DFT results

Q: What does LAK ΔSCF on r2SCAN geometries give for a metal with a share of the trapped electrons at an O vacancy holding one H (charge -1; with two electrons trapped on metals) in amorphous phase of In-Ga-Zn-O with 1:1:4 cation stoichiometry (remark: not checked against measurements; a learned potential made the glass; some sites may ionize in a larger cell; some sites include a lasting rearrangement of the glass; most sites are probably less stable than at charge +1)?
A: The dispersion (1 s.d.) of gallium 2p core-level shifts among the 7 such sites occupied by gallium is 0.49 eV.

Task: estimate the HSE06 ΔSCF on r2SCAN geometries result for the metal atom (of those within 4 Å) whose 1s level changes most at an O vacancy (charge +2) in amorphous phase of In-Ga-Zn-O with 1:1:2 cation stoichiometry (remark: not checked against measurements; a learned potential made the glass; some sites aren't minima in HSE06; most sites include a lasting rearrangement of the glass).
Answer: dispersion (1 s.d.) of gallium 2p core-level shifts among the 6 such sites occupied by gallium 0.31 eV

Task: estimate the HSE06 ΔSCF on r2SCAN geometries result for a metal with a share of the trapped electrons at interstitial H (charge -1; with two electrons trapped on metals) in amorphous phase of In-Ga-Zn-O with 3:1:2 cation stoichiometry (remark: not checked against measurements; a learned potential made the glass; most sites may ionize in a larger cell; some sites include a lasting rearrangement of the glass; most sites are probably less stable than at charge +1).
Answer: dispersion (1 s.d.) of gallium 2p core-level shifts among the 7 such sites occupied by gallium 0.32 eV

Q: What does HSE06 ΔSCF on r2SCAN geometries give for the nearest metal to an H on metal at interstitial H (charge -1) in amorphous phase of In-Ga-Zn-O with 1:3:6 cation stoichiometry (remark: not checked against measurements; a learned potential made the glass; some sites include a lasting rearrangement of the glass; most sites probably have a lower form)?
A: The dispersion (1 s.d.) of gallium 2p core-level shifts among the 8 such sites occupied by gallium is 0.25 eV and the dispersion (1 s.d.) of zinc 2p core-level shifts among the 23 such sites occupied by zinc is 0.29 eV.